Calculated properties

Compound & Symmetry & System & Functional & Remark & Result \\
\hline
monoclinic HfO₂ & P2₁/c, #14 & fluorine on the oxygen site (F(O)), charge 0, spin 1/2, on the O site with 3 Hf at a mean 2.08 Å, about C1 symmetry, nucleus: Hf with 7 O at 2.05 to 2.24 Å, 3.38 Å from the atom with the most spin & DD-PBE0 on HSE06 geometries & hardly checked against measurements for such a metal; the orbital term is left out, and may be large; the isotropic part lacks core polarization & isotropic ¹⁷⁷Hf hyperfine coupling a 19.4 MHz; axial ¹⁷⁷Hf hyperfine coupling b (A∥ = a + 2b) -1.00 MHz \\
gas-phase reaction WO2Cl2 + HF → WO2FCl + HCl & - & - & CCSD(T)//PBE0-D3(BJ) & not checked against measurements; the barrier from the reactants' complex may be much higher & activation enthalpy at 298 K (one step, from separated reactants) 45.4 kJ/mol \\